DFT results

Calculations on a 2D sheet of GeSe (+1.5% biaxial strain in its plane) with PET-OMAD-S (machine-learned potential) yield a strain energy Es of 3.465 meV/atom and a mean in-plane stress (σxx + σyy)/2 (negative in compression) of 0.880 N/m.
With MACE-MPA-0 (machine-learned potential), we obtain for rhombohedral Al2AsSb in R3m (-4.5% uniaxial strain along [0001], other dimensions held) a strain energy Es of 20.58 meV/atom and a uniaxial stress (tension positive) of -5.777 GPa.
With PBEsol, we obtain for trigonal Cd2IP in P3m1 (+2% uniaxial strain along [11-20]) a strain energy Es of 1.638 meV/atom and a uniaxial stress (tension positive) of 0.910 GPa.
With PBE, we obtain for inverse spinel Ga2MgO4 in Imma (-2.4% uniaxial strain along [010]) a strain energy Es of 4.854 meV/atom and a uniaxial stress (tension positive) of -6.238 GPa.
Calculations on monoclinic GeIn2O7Si in Cm (+1% biaxial strain in the (010) plane) with SevenNet-l3i5 (machine-learned potential) yield a strain energy Es of 1.493 meV/atom and a mean in-plane normal stress in the tension-positive convention of 1.869 GPa.
Calculations on GeSi2O6 in C2 (+1% biaxial strain in the (001) plane) with SevenNet-l3i5 (machine-learned potential) yield a strain energy Es of 0.622 meV/atom and a mean in-plane normal stress in the tension-positive convention of 0.719 GPa.
With non-SCC DFTB (tight binding), we obtain for SiO2 in I4/mmm (+0.5% biaxial strain in the (001) plane) a strain energy Es of 0.463 meV/atom and a mean in-plane normal stress in the tension-positive convention of 0.892 GPa.
Calculations on 1T-HfS2 (+3.38% shear strain between [1-100] and [11-20]) with optB88-vdW yield a strain energy Es of 4.672 meV/atom and a tangential stress of 1.983 GPa.
With LDA, we obtain for tetragonal AgMo in P4/mmm (-1.2% biaxial strain in the (001) plane) (remark: doubtful) a strain energy Es of 5.942 meV/atom.
Calculations on trigonal GaInN2 in P3m1 (-2.4% biaxial strain in the (0001) plane) with MACE-MPA-0 (machine-learned potential) yield a strain energy Es of 12.57 meV/atom and a mean in-plane normal stress in the tension-positive convention of -6.335 GPa.
Calculations on Nb3ReS4Se4 in P3m1 (+2% biaxial strain in the (0001) plane) with r2SCAN+D3(BJ) yield a strain energy Es of 11.30 meV/atom and a mean in-plane normal stress in the tension-positive convention of 4.398 GPa.
With PET-MAD-S 1.6 (machine-learned potential), we obtain for tetragonal AlInSb2 in P-4m2 (-0.75% biaxial strain in the (001) plane) a strain energy Es of 0.716 meV/atom and a mean in-plane normal stress in the tension-positive convention of -0.478 GPa.